copper iron scandium oxide (CuFeSc2O6) in Cm by r2SCAN+U → volume 11.1 Å³/atom
Fe-Co-Pt compound Fe2CoPt in P4/mmm by DFT-r2SCAN → largest atomic magnetic moment 3.36 μB, saturation magnetization 1.95 T, magnitude of the spin polarisation of the Fermi-level density of states 49 %, energy change from FM to the most stable non-FM ordering 21 meV per magnetic atom
copper gallium vanadium nitride (CuGa2VN4) in P2221 by DFT-r2SCAN → D_calc 5.78 g/cm3, formation energy with respect to competing phases 79 meV atom⁻¹, cohesive energy per atom 4.76 eV per atom, density of states at the Fermi level 0.02 per eV per atom
scandium tungsten germanide (ScWGe2) in P21/m by DFT-r2SCAN → largest atomic magnetic moment 0.40 μB, saturation magnetization 0.00 T, magnitude of the spin polarisation of the Fermi-level density of states 0.00 %, energy change from FM to the most stable non-FM ordering -6 meV per magnetic atom
nickel titanium niobium nitride (NiTi2NbN5) in Cm by DFT-HSE06 → volume 10.8 Å³/atom
zinc molybdenum oxide (Zn3MoO5) in P1 by DFT-r2SCAN → ΔEf -1.74 eV per atom
thallium tin sulfide (Tl2SnS2) in Fddd by DFT-PBEsol → D_calc 7.06 g/cm3, formation energy with respect to competing phases 32 meV atom⁻¹, density of states at the Fermi level 0.06 per eV per atom
Lu2Co3Ru in P63/mmc by DFT-r2SCAN → D_calc 11.34 g/cm3, formation energy with respect to competing phases 14 meV atom⁻¹, cohesive energy per atom 5.11 eV per atom, density of states at the Fermi level 0.76 per eV per atom
praseodymium zinc tungsten nitride (PrZn3WN5) in P21/c by DFT-r2SCAN → D_calc 7.18 g/cm3, formation energy with respect to competing phases 59 meV atom⁻¹
Co5TeO7 in P21 by r2SCAN+U+rVV10 → shear elastic modulus 32 GPa, tensile modulus 87 GPa
thorium titanium tungsten nitride (Th2TiWN6) in R3, without spin polarization by DFT-r2SCAN → D_calc 10.23 g/cm3, cohesive energy per atom 6.87 eV per atom
MoAu3P2 in P21 by r2SCAN+rVV10 → volume 16.3 Å³/atom
MnAcNdLaPO3Te (105) surface in P4/nmm by DFT-r2SCAN → surface formation energy 0.76 J/m²
SrTeF6 in Pna21 by DFT-r2SCAN → D_calc 4.35 g/cm3, formation energy with respect to competing phases 18 meV atom⁻¹, cohesive energy per atom 4.16 eV per atom
barium copper telluride (Ba2CuTe3) in Pnma by DFT-r2SCAN → ΔEf -1.37 eV per atom
magnesium titanium oxide (Mg3Ti3O8) in C2/c by r2SCAN+U → largest altermagnetic splitting between spin-up and spin-down bands 0.11 eV, avg. altermagnetic splitting ΔE_avg 0.029 eV, energy by which the lowest altermagnetic ordering is favored over its best non-AM competitor -0.2 meV per magnetic atom
silver aluminum sulfide (Ag5AlS4) in Ama2 by r2SCAN+rVV10 → D_calc 5.80 g/cm3, formation energy with respect to competing phases 12 meV atom⁻¹, cohesive energy per atom 3.61 eV per atom
calcium nickel molybdenum oxide (Ca2NiMoO6) in C2/m by r2SCAN+U → calculated direct band gap 2.46 eV
Ti6Fe7Zn5 in P-3m1 by DFT-r2SCAN → magnetic moment per atom 0.48 Bohr magnetons per atom
Ba3RhAs3 in Pnma by DFT-r2SCAN → magnetic moment per atom 0.00 Bohr magnetons per atom
cobalt palladium fluoride (CoPd2F6) in P42/mnm by r2SCAN+U → shear elastic modulus 22 GPa, tensile modulus 61 GPa
nickel silicide (Ni3Si2) in P21/m by DFT-r2SCAN → D_calc 6.87 g/cm3, cohesive energy per atom 5.14 eV per atom, density of states at the Fermi level 0.399 per eV per atom; vs measured: Ni3Si2 (orthorhombic, Cmc21): density = 6.75 g/cm³
cobalt aluminum silicide (Co5AlSi2) in R-3m by PBEsol+DMFT at 600 K with a fixed double counting, paramagnetic → PM-state E_gap (DMFT) 0.0 eV, effective mass enhancement from dynamical mean-field theory 3.36, linear specific-heat coefficient γ (DMFT, per f.u.) 123.3 mJ/(mol K²), largest DMFT instantaneous local moment m_inst along the spin quantisation axis 1.80 μB, DMFT long-time local moment along one axis in the paramagnetic state, maximum over sites 1.50 μB
Rb6Ti7Te14 in R3 by DFT-r2SCAN (remark: the magnetic order is undecided) → magnetic moment per atom 0.22 Bohr magnetons per atom